DFT results

Formula & Space group & System & Method & Highest power factor over relaxation time (300 K) [×10¹⁰ W/(m K² s)] & Highest power factor over relaxation time (600 K) [×10¹⁰ W/(m K² s)] & Highest power factor over relaxation time (900 K) [×10¹⁰ W/(m K² s)] \\
\hline
SnSr$_4$S$_5$ & I4 & holes & r2SCAN + SOC & 26 & 35 & 37 \\